Calculations on AlSiO2N (Cc) with r²SCAN yield an energy separation to the next conduction band at the CBM of 3.28 eV, a minimum splitting between the top two valence bands near the VBM of 0.00 eV, a hole effective mass in the lightest direction of 2.43 m₀, a hole effective mass in the heaviest direction of 20.28 m₀, an energy separation between the VBM and the opposite-spin valence band edge of 0.00 eV and a VB1–VB2 splitting at the VBM of 0.17 eV.
With HSE06, we obtain for CaNaKSiS4 (P2) a ΔHf of -1.4 eV atom⁻¹.
Calculations on KBaPb3V3O12 (P63) (temperature: 300) with Boltzmann equation in PET-MAD, on a structure that the potential relaxed and DFT didn't yield an average phonon broadening relative to mode frequency at 300 K from the BTE with a machine-learning force field of 9.92 %.
Calculations on the (110) surface plane of V2NbBi2RbCs2O12 (C2/c) with GGA-PBEsol yield a specific surface energy of 0.3 J/m2.
With r2SCANh, we obtain for Ti2HgCaO6 (Ama2) a calculated band-gap energy of 3.4 eV.
With r²SCAN, we obtain for ReW2Ti (Pmma) a magnetic moment of 0.0 μ_B/atom.
Calculations on NbSiO4 (I4_1/amd) (temperature: 300) with Boltzmann equation in r2SCAN yield a mean phonon Γ/ω at 300 K (r2SCAN BTE) of 1.05 % and a r2SCAN BTE coherent share of κ_lat at 300 K of 2.05 %.
Calculations on MnAg2 (Immm) with r²SCAN yield a B0 of 99 GPa.
With r²SCAN, we obtain for BeLi2GeS4 (C222_1) a lattice thermal conductivity along the a axis at 300 K from the Boltzmann transport equation with r2SCAN of 5.03 W m⁻¹ K⁻¹, a κ_lat,b (300 K, BTE, r2SCAN) of 4.19 W m⁻¹ K⁻¹, a lattice thermal conductivity along the c axis at 300 K (BTE, r2SCAN) of 5.85 W m⁻¹ K⁻¹, a phonon mean-free-path at a normalised accumulated thermal conductivity of 0.5 at 300 K (Peierls–Boltzmann equation, r²SCAN) of 67.3 nm, a direction-averaged phonon thermal conductivity of the isotopically pure crystal at 300 K from the Boltzmann transport equation with r2SCAN of 5.08 W m⁻¹ K⁻¹ and a Γ_4ph/Γ_total of heat-carrying phonons at 300 K (r2SCAN, BTE) of 10.5 %.
With r²SCAN, we obtain for Bi3ScO7 (C2221) a cell volume per atom of 14 Å3/atom.
Calculations on the (0001) surface plane of IrBa3N3 (P6_3/m) with r²SCAN yield a work function of 2.5 eV.
With derived from AMSET without the carriers' screening of phonons (r2SCAN's bands fitted to HSE06's, with spin-orbit coupling), and from the phonons' Boltzmann equation (r2SCAN), we obtain for Sr2Ge (Fm-3m) (temperature: 600) a peak dimensionless figure of merit for electron carriers at 600 K with the calculated phonon thermal conductivity κph of 0.34.
Calculations on GdGeRuO6 (P312) (temperature: 300) with Boltzmann equation in PET-OMat, on a structure that the potential relaxed and DFT didn't yield a directionally averaged lattice contribution to the thermal conductivity at 300 K (MLFF + BTE) of 5.95 W m⁻¹ K⁻¹, a highest principal lattice thermal conductivity at 300 K from the Peierls–Boltzmann equation with a machine-learned force field of 6.23 W m⁻¹ K⁻¹, a lowest directional lattice thermal conductivity at 300 K from the Boltzmann transport equation with a machine-learning interatomic potential of 5.38 W m⁻¹ K⁻¹, a κL,max/κL,min at 300 K (MLIP, BTE) of 1.16, a mean phonon thermal conductivity κph at 300 K for isotopically pure material (Boltzmann transport, machine-learned force field) of 6.03 W m⁻¹ K⁻¹ and an average phonon broadening relative to mode frequency at 300 K from the BTE with a machine-learning force field of 1.69 %.
Calculations on CoNiAgO4 (Pmn2_1) with HSEsol yield a cell volume per atom of 11 Å3/atom.
With r²SCAN, we obtain for Mg5ZnGa2 (I4/mcm) a median-to-maximum ratio of the plasma frequencies along the three principal axes of 1, a flat-surface absorptance averaged over the solar spectrum of 14 %, a visible light transmittance of a film 10 nm thick of 19 %, a −ε′/ε″ (532 nm) of 2.09, a reflectance at 532 nm of 84 % and a polarization-dependent reflectance difference (532 nm) of 2 points.
With r²SCAN, we obtain for Nb12HfO29 (I-4m2) (remark: the magnetic order is undecided) a magnetic moment of 0.0 μ_B/atom.